{"formula": "rhombohedral Sc2Co3Ga", "sg": "R-3m, #166", "xc": "hybrid DFT (HSE06)", "remark": "doubtful: it relaxed to a cell whose proportions differ from the given one's by over 8%", "density of states within about 0.4 eV of the Fermi level [states/eV per atom]": 0.501}
{"formula": "rhombohedral SrHfP2", "sg": "R3m, #160", "case": "neutral point defect V_{Sr}, calculated in a cell of 28 atoms", "xc": "TASK", "density of states within about 0.4 eV of the Fermi level [states/eV per atom]": 0.220}
{"formula": "cubic Rb2LaOsO6", "sg": "Fm-3m, #225", "case": "point defect Zr_{La}, substituted fraction x = 1/4", "xc": "AM05", "density of states within about 0.4 eV of the Fermi level [states/eV per atom]": 0.477}
{"formula": "NbSe2", "sg": "P-6m2", "xc": "HSE12s", "density of states within about 0.4 eV of the Fermi level [states/eV per atom]": 0.667}
{"formula": "tetragonal ZrTi2N3", "sg": "I4/mmm, #139", "xc": "vdW-DF2", "density of states within about 0.4 eV of the Fermi level [states/eV per atom]": 0.431}
{"formula": "hexagonal Ti2CSi", "sg": "P63/mmc, #194", "case": "point defect Ga_{Si}, Ga doping level: 25%", "xc": "DFT-LDA", "density of states within about 0.4 eV of the Fermi level [states/eV per atom]": 0.388}
{"formula": "RuAl5", "sg": "I4/mcm", "case": "neutral Al interstitial, 24-atom cell", "xc": "DFT (PBEsol)", "density of states within about 0.4 eV of the Fermi level [states/eV per atom]": 0.408}
{"formula": "NiRh2S4", "sg": "I41/amd", "xc": "r2SCAN+rVV10", "density of states within about 0.4 eV of the Fermi level [states/eV per atom]": 0.594}